Calculated properties

cubic ordered Ba0.75Sr0.25S in Pm-3m, neutral Sr monovacancy (V_{Sr}), 32 atoms per supercell
functional: DFT (PBE)
remark: doubtful: the moment doesn't fit the electron count, so bands are partly filled on this k-mesh
net spin moment of the cell: 1.25 μB
largest spin moment on one atom: 0.071 μB

zinc-blende AlN, N-site Si (Si_{N}), 1/16 substitution
functional: PBE+D3(BJ)
net spin moment of the cell: 1 μB
largest spin moment on one atom: 0.487 μB

orthorhombic ordered Sn0.25Si0.75O2 in Immm, Si-site Ag (Ag_{Si}) (6-fold site), 1/12 substitution
functional: r2SCAN meta-GGA
net spin moment of the cell: 1 μB
largest spin moment on one atom: 0.421 μB

monoclinic ordered Ge2.5Si0.5N4 in Pm, neutral N monovacancy (V_{N}) (site 6 of 8), 28 atoms per supercell
functional: PBEsol+D3
remark: doubtful
net spin moment of the cell: 0.078 μB
largest spin moment on one atom: 0.008 μB